Calculated properties

Q: What does PBE+D3(BJ) give for WPBr (space group P-6m2) (on the lattice of WAsBr)?
A: The average nearest-neighbor distance ⟨d_NN⟩ is 2.577 Å and the avg. NN distance at the P site (3 neighbors) is 2.487 Å.

Task: estimate the r2SCAN meta-GGA result for W3Mo5N8 (space group C2/m) (+2% uniaxial strain along [001], other dimensions held).
Answer: average nearest-neighbor distance ⟨d_NN⟩ 2.161 Å, shortest center-to-vertex distance in the W coordination polyhedron 2.152 Å and longest W–neighbour distance in the first coordination sphere 2.224 Å

Task: estimate the DFT (PBE) result for Mn2AuZn (space group P4/mmm) (+2.25% uniaxial strain along [110], other dimensions held) (remark: not the ground state).
Answer: average nearest-neighbor distance ⟨d_NN⟩ 2.694 Å, shortest center-to-vertex distance in the Au coordination polyhedron 2.757 Å and longest Au–neighbour distance in the first coordination sphere 3.207 Å

Task: estimate the DFT (PBE) result for MgHfO3 (space group Cm) (on the lattice of CdHfO3).
Answer: average nearest-neighbor distance ⟨d_NN⟩ 2.107 Å and mean distance between the Mg site and its first-shell neighbors 2.350 Å

Q: What does DFT (PBE) give for CuO (copper(II) oxide) (space group P42/mmc, #131) (+3% (001) biaxial strain, out-of-plane dimension fixed)?
A: The average nearest-neighbor distance ⟨d_NN⟩ is 1.991 Å, the shortest center-to-vertex distance in the O coordination polyhedron is 1.991 Å and the longest O–neighbour distance in the first coordination sphere is 1.991 Å.

Task: estimate the DFT (PBEsol) result for ordered Mg0.25Zn0.75O (space group I-42m, #121) (+3% (001) biaxial strain, out-of-plane dimension fixed).
Answer: average nearest-neighbor distance ⟨d_NN⟩ 2.010 Å, shortest center-to-vertex distance in the O coordination polyhedron 2.009 Å and longest O–neighbour distance in the first coordination sphere 2.012 Å

Q: What does r2SCAN meta-GGA give for SiO2 (silicon dioxide) (space group Fd-3m, #227) (uniaxially strained by +3.6% along [001], zero transverse strain)?
A: The average nearest-neighbor distance ⟨d_NN⟩ is 1.622 Å, the shortest center-to-vertex distance in the Si coordination polyhedron is 1.622 Å and the longest Si–neighbour distance in the first coordination sphere is 1.622 Å.

Task: estimate the r2SCAN meta-GGA result for hafnium nitride (Hf8N5) (space group P-4m2, #115) (uniaxially strained by +3.6% along [001], zero transverse strain).
Answer: average nearest-neighbor distance ⟨d_NN⟩ 2.230 Å, shortest center-to-vertex distance in the Hf coordination polyhedron 2.197 Å and longest Hf–neighbour distance in the first coordination sphere 2.442 Å

Q: What does DFT-LDA give for CuPt-ordered GaAlAs2 (space group R3m) (-2.25% uniaxial strain along [0001], other dimensions held)?
A: The average nearest-neighbor distance ⟨d_NN⟩ is 2.410 Å, the shortest center-to-vertex distance in the Ga coordination polyhedron is 2.413 Å and the longest Ga–neighbour distance in the first coordination sphere is 2.430 Å.

Task: estimate the rev-vdW-DF2 result for SnGe3Se3Te (space group Pm, #6) (sheared by +5.4% between the [100] and [010] axes).
Answer: average nearest-neighbor distance ⟨d_NN⟩ 2.630 Å, shortest center-to-vertex distance in the Te coordination polyhedron 2.781 Å and longest Te–neighbour distance in the first coordination sphere 3.374 Å

Task: estimate the DFT (PBE) result for a sheet of NbS2 (on the lattice of MoS2).
Answer: average nearest-neighbor distance ⟨d_NN⟩ 2.456 Å, geometric thickness (center to center of the outermost atoms) 3.195 Å and avg. NN distance at the Nb site (8 neighbors) 2.641 Å

Q: What does DFT (PBEsol) give for a 2D sheet of manganese iron telluride (MnFeTe2) (uniaxially strained in-plane by +1%, normal to a shortest lattice vector)?
A: The average nearest-neighbor distance ⟨d_NN⟩ is 2.544 Å, the geometric thickness (center to center of the outermost atoms) is 3.623 Å, the shortest center-to-vertex distance in the Fe coordination polyhedron is 2.540 Å, the longest Fe–neighbour distance in the first coordination sphere is 2.555 Å and the resulting in-plane strain in the transverse direction is -1.010 %.

Q: What does DFT (PBEsol) give for C14 Laves phase CaLi2 (keeping the CaMg2 lattice)?
A: The average nearest-neighbor distance ⟨d_NN⟩ is 3.223 Å and the avg. NN distance at the Li site (6 neighbors) is 3.087 Å.

Task: estimate the DFT (PBEsol) result for GeC (space group P63mc) (on the lattice of SiC).
Answer: average nearest-neighbor distance ⟨d_NN⟩ 1.886 Å and avg. NN distance at the Ge site (4 neighbors) 1.887 Å

Task: estimate the DFT (PBEsol) result for intermetallic FeCo3 (space group Pmm2, #25) (+1% (001) biaxial strain, out-of-plane dimension fixed).
Answer: average nearest-neighbor distance ⟨d_NN⟩ 2.464 Å, shortest center-to-vertex distance in the Co coordination polyhedron 2.457 Å and longest Co–neighbour distance in the first coordination sphere 2.512 Å

Task: estimate the DFT (PBEsol) result for ZrNF (space group F-43m) (+1% uniaxial strain along [001], other dimensions held).
Answer: average nearest-neighbor distance ⟨d_NN⟩ 2.239 Å, shortest center-to-vertex distance in the F coordination polyhedron 2.239 Å and longest F–neighbour distance in the first coordination sphere 2.239 Å

Task: estimate the DFT-LDA result for a sheet of GeAs2S2Te2 (on the lattice of GeSb2S2Te2).
Answer: average nearest-neighbor distance ⟨d_NN⟩ 2.673 Å, geometric thickness (center to center of the outermost atoms) 9.184 Å and avg. NN distance at the As site (3 neighbors) 2.582 Å

Task: estimate the rev-vdW-DF2 result for Zr4SSeTe6 (space group P3m1, #156) (keeping the Mo4SSeTe6 lattice).
Answer: average nearest-neighbor distance ⟨d_NN⟩ 2.778 Å and avg. NN distance at the Zr site (6 neighbors) 2.809 Å

Q: What does DFT (PBEsol) give for intermetallic Al13Os4 (space group C2/m, #12) (sheared by +1.2% between the [001] and [010] axes)?
A: The average nearest-neighbor distance ⟨d_NN⟩ is 2.543 Å, the shortest center-to-vertex distance in the Al coordination polyhedron is 2.466 Å and the longest Al–neighbour distance in the first coordination sphere is 3.311 Å.

Q: What does DFT (PBEsol) give for titanium tungsten oxide (TiWO5) (space group Amm2, #38) (+3.6% (001) biaxial strain, out-of-plane dimension fixed)?
A: The average nearest-neighbor distance ⟨d_NN⟩ is 1.924 Å, the shortest center-to-vertex distance in the W coordination polyhedron is 1.825 Å and the longest W–neighbour distance in the first coordination sphere is 1.987 Å.

Task: estimate the DFT (PBEsol) result for Al5InAs3P3 (space group P1, #1) (uniaxially strained by +3.6% along [100], zero transverse strain).
Answer: average nearest-neighbor distance ⟨d_NN⟩ 2.429 Å, shortest center-to-vertex distance in the In coordination polyhedron 2.549 Å and longest In–neighbour distance in the first coordination sphere 2.644 Å

Q: What does DFT (PBEsol) give for hexagonal yttrium(III) oxide (space group P-3m1, #164) (sheared by +3% between the [11-20] and [0001] axes)?
A: The average nearest-neighbor distance ⟨d_NN⟩ is 2.248 Å, the shortest center-to-vertex distance in the O coordination polyhedron is 2.185 Å and the longest O–neighbour distance in the first coordination sphere is 2.591 Å.

Q: What does DFT (PBEsol) give for ordered SnS1.25Se0.75 (space group Cm, #8) (uniaxially strained by +1.6% along [100], zero transverse strain)?
A: The average nearest-neighbor distance ⟨d_NN⟩ is 2.614 Å, the shortest center-to-vertex distance in the Sn coordination polyhedron is 2.584 Å and the longest Sn–neighbour distance in the first coordination sphere is 2.709 Å.

Q: What does DFT (PBEsol) give for a sheet of Sn2ZrSe6?
A: The average nearest-neighbor distance ⟨d_NN⟩ is 2.693 Å, the geometric thickness (center to center of the outermost atoms) is 3.206 Å, the cell length a is 3.795 Å, the cell length b is 19.77 Å and the avg. NN distance at the Sn site (6 neighbors) is 2.711 Å.

Q: What does r2SCAN meta-GGA give for barium strontium hafnium oxide (BaSrHf2O6) (space group P4/mmm, #123) (sheared by +3.6% between the [110] and [001] axes)?
A: The average nearest-neighbor distance ⟨d_NN⟩ is 2.224 Å, the shortest center-to-vertex distance in the Hf coordination polyhedron is 2.040 Å and the longest Hf–neighbour distance in the first coordination sphere is 2.095 Å.

Task: estimate the PBE+D3(BJ) result for ordered SnS0.5Se1.5 (space group C2/m, #12) (+2% (100) biaxial strain, out-of-plane dimension fixed).
Answer: average nearest-neighbor distance ⟨d_NN⟩ 2.701 Å, shortest center-to-vertex distance in the Se coordination polyhedron 2.738 Å and longest Se–neighbour distance in the first coordination sphere 2.761 Å

Task: estimate the DFT (PBE) result for ordered Cd0.6Zn0.4O (space group R-3m, #166) (uniaxially strained by +2% along [0001], zero transverse strain).
Answer: average nearest-neighbor distance ⟨d_NN⟩ 2.281 Å, shortest center-to-vertex distance in the Cd coordination polyhedron 2.370 Å and longest Cd–neighbour distance in the first coordination sphere 2.388 Å

Task: estimate the DFT (PBEsol) result for WRe7 (space group P2/m) (on the lattice of WMo7).
Answer: average nearest-neighbor distance ⟨d_NN⟩ 2.645 Å and avg. NN distance at the Re site (8 neighbors) 2.725 Å

Task: estimate the DFT (PBE) result for 4H-zinc(II) sulfide (-4.5% (0001) biaxial strain, out-of-plane dimension fixed).
Answer: average nearest-neighbor distance ⟨d_NN⟩ 2.286 Å, shortest center-to-vertex distance in the Zn coordination polyhedron 2.286 Å and longest Zn–neighbour distance in the first coordination sphere 2.301 Å

Q: What does r2SCAN meta-GGA give for tantalum ruthenium silicide (TaRuSi) (space group Ima2, #46) (+2% (001) biaxial strain, out-of-plane dimension fixed)?
A: The average nearest-neighbor distance ⟨d_NN⟩ is 2.541 Å, the shortest center-to-vertex distance in the Ta coordination polyhedron is 2.593 Å and the longest Ta–neighbour distance in the first coordination sphere is 2.931 Å.

Task: estimate the DFT (PBE) result for Ni2Ge (dinickel germanide) (space group Pnma, #62) (-3% (100) biaxial strain, out-of-plane dimension fixed).
Answer: average nearest-neighbor distance ⟨d_NN⟩ 2.336 Å, shortest center-to-vertex distance in the Ge coordination polyhedron 2.313 Å and longest Ge–neighbour distance in the first coordination sphere 2.829 Å

Q: What does DFT (PBEsol) give for scandium gallium aluminum oxide (Sc2GaAlO6) (space group P-6m2, #187) (-3.6% (11-20) biaxial strain, out-of-plane dimension fixed)?
A: The average nearest-neighbor distance ⟨d_NN⟩ is 1.884 Å, the shortest center-to-vertex distance in the O coordination polyhedron is 1.798 Å and the longest O–neighbour distance in the first coordination sphere is 2.089 Å.